{"compound": "BaLa2FeS5", "space_group": "I4/mcm", "system": "no spin", "method": "r2SCAN", "energy relative to the ferromagnetic start [meV per Fe atom]": 1714}